Simulation summary

We ran DFT (PBEsol) on GaVO4 [Cmmm] (remark: without LO-TO splitting) and found that its highest zone-center phonon is 794 cm⁻¹.
When Sr4TaNbN2O6 [Amm2] is calculated with SevenNet-0+D3(BJ) (machine-learned potential) (remark: without LO-TO splitting), the highest zone-center phonon is 849 cm⁻¹.
We ran PET-OMat-S (machine-learned potential) on In5AlN4Sb2 [Pmm2] (remark: without LO-TO splitting) and found that its highest zone-center phonon is 712 cm⁻¹.
We ran PET-MAD-S 1.6+D3(BJ) (machine-learned potential) on Na4ZnSb2 [R-3m] (remark: without LO-TO splitting) and found that its highest zone-center phonon is 301 cm⁻¹.
We ran MACE-MPA-0 (machine-learned potential) on MgZn4S4Te [I-4m2] (remark: without LO-TO splitting) and found that its highest zone-center phonon is 351 cm⁻¹.
We ran hybrid DFT (HSE06) on Pb3Sn2HgTe6 [C2/m] (remark: without LO-TO splitting) and found that its highest zone-center phonon is 112 cm⁻¹.
When Ru2As3P [Pm] is calculated with PET-OMAD-S (machine-learned potential) (remark: without LO-TO splitting), the highest zone-center phonon is 400 cm⁻¹.
We ran DFT (PBEsol) on CrW2CN2 [I4/mmm] (remark: without LO-TO splitting) and found that its highest zone-center phonon is 618 cm⁻¹.
When Ta2TiSiC4 [P3m1] is calculated with DFT (PBEsol) (remark: without LO-TO splitting), the highest zone-center phonon is 721 cm⁻¹.
We ran PET-OMat-S (machine-learned potential) on PbCdSnSe3 [Imm2] (remark: without LO-TO splitting) and found that its highest zone-center phonon is 138 cm⁻¹.
We ran N12 on KSbF6 [R-3] (remark: without LO-TO splitting) and found that its highest zone-center phonon is 653 cm⁻¹.
When RbLiAg2Se2 [C2/m] is calculated with DFT (PBEsol) (remark: without LO-TO splitting), the highest zone-center phonon is 500 cm⁻¹.
We ran SevenNet-0 (machine-learned potential) on CoRhAl6 [R3m] (remark: without LO-TO splitting) and found that its highest zone-center phonon is 389 cm⁻¹.
We ran SevenNet-0 (machine-learned potential) on SnHg2F6 [P-62m] (remark: without LO-TO splitting) and found that its highest zone-center phonon is 496 cm⁻¹.
When Y4SeS2 [R-3m] is calculated with rVV10 (remark: without LO-TO splitting), the highest zone-center phonon is 288 cm⁻¹.
When Li8In [I4/mmm] is calculated with PET-OMat-S (machine-learned potential) (remark: doubtful: it relaxed to a cell whose proportions differ from the given one's by over 8%; without LO-TO splitting), the highest zone-center phonon is 328 cm⁻¹.
When Cu3IrCd8 [Pm-3m] is calculated with HISS (remark: without LO-TO splitting), the highest zone-center phonon is 169 cm⁻¹.
We ran PET-OMat-S (machine-learned potential) on Ti2Co3Ni2Al3 [P4mm] (remark: without LO-TO splitting) and found that its highest zone-center phonon is 358 cm⁻¹.
When Co4PtCu4 [I4/mmm] is calculated with MACE-MPA-0 (machine-learned potential) (remark: without LO-TO splitting), the highest zone-center phonon is 229 cm⁻¹.
When Sn2SBr2 [R-3m] is calculated with BEEF-vdW (remark: without LO-TO splitting), the highest zone-center phonon is 200 cm⁻¹.
We ran MACE-MPA-0 (machine-learned potential) on SmMnGe [P4/nmm] (remark: without LO-TO splitting) and found that its highest zone-center phonon is 187 cm⁻¹.
When BaSrScNbO6 [R3] is calculated with DFT (PBEsol) (remark: without LO-TO splitting), the highest zone-center phonon is 801 cm⁻¹.
When Ge3SeTe2 [P3m1] is calculated with PET-OMAD-S (machine-learned potential) (remark: without LO-TO splitting), the highest zone-center phonon is 179 cm⁻¹.
We ran MACE-MPA-0 (machine-learned potential) on Ag3Sn2 [C2/m] (remark: doubtful; without LO-TO splitting) and found that its highest zone-center phonon is 162 cm⁻¹.